DFT results

When Fe2NiAs (No. 139) is calculated with r²SCAN+rVV10, the electronic DOS in a window of about ±0.4 eV centered on the Fermi energy is 0.408 states/eV per atom, the spin polarisation near the Fermi level is -15.71 % and the maximum site-projected spin moment is 2.870 μB. When Zr substituting for Ru in RuO2 (P42/mnm) (12.5% Zr) is calculated with r²SCAN, the electronic DOS in a window of about ±0.4 eV centered on the Fermi energy is 0.590 states/eV per atom. When Ti2TaAlC2 (No. 164) is calculated with HSE, the electronic DOS in a window of about ±0.4 eV centered on the Fermi energy is 0.260 states/eV per atom. When HfZr4TiN6 (No. 156) is calculated with HISS+SOC, the electronic DOS in a window of about ±0.4 eV centered on the Fermi energy is 0.275 states/eV per atom. We ran DFT-LDA on ZrNi2Si2 (No. 69) and found that its electronic DOS in a window of about ±0.4 eV centered on the Fermi energy is 0.588 states/eV per atom. When δ-Al3Ni2 is calculated with DFT-LDA, the electronic DOS in a window of about ±0.4 eV centered on the Fermi energy is 0.295 states/eV per atom. When Ru substituting for Si (site 1 of 3) in Mg9Si5 (P63/m) (1 in 10) is calculated with HSE, the electronic DOS in a window of about ±0.4 eV centered on the Fermi energy is 0.224 states/eV per atom. When LaPdCuZn (R3m) is calculated with GGA-PBEsol, the electronic DOS in a window of about ±0.4 eV centered on the Fermi energy is 0.594 states/eV per atom. We ran DFT-LDA on the point defect Cl(Se) (next to 1 Ti and 2 Zr) in ZrTiSe4 (No. 10) (1 in 16) and found that its electronic DOS in a window of about ±0.4 eV centered on the Fermi energy is 0.386 states/eV per atom. When the neutral point defect V(Pt) in IrPtCuAl (No. 216) (32-atom cell) is calculated with rev-vdW-DF2, the electronic DOS in a window of about ±0.4 eV centered on the Fermi energy is 0.459 states/eV per atom. When the point defect Fe(Cr) in V3Cr2 (No. 139) (1 in 10) is calculated with GGA-PBEsol, the electronic DOS in a window of about ±0.4 eV centered on the Fermi energy is 1.055 states/eV per atom. When Be7FeCu8 (Fd-3m) (far pair) is calculated with GGA-PBEsol, the electronic DOS in a window of about ±0.4 eV centered on the Fermi energy is 0.393 states/eV per atom, the spin polarisation near the Fermi level is -33.28 %, the net magnetic moment of the simulation cell (spin only) is 3.559 μB and the maximum site-projected spin moment is 1.920 μB.